Computed values

HISS predicts that KLiCu2Br4 (I222, No. 23) (+0.5% uniaxial strain along [010]) has a computed band-gap energy of 4.05 eV. r2SCAN+D3(BJ) gives Sn3Pt2S8Se2 (P3m1, No. 156) (-1% uniaxial strain along [11-20]) a computed band-gap energy of 0.63 eV. TPSS predicts that CsKSb2STe2Se (P1) has a computed band-gap energy of 1.38 eV. CAM-B3LYP predicts that cubic spinel cadmium indium oxide has a computed band-gap energy of 5.49 eV.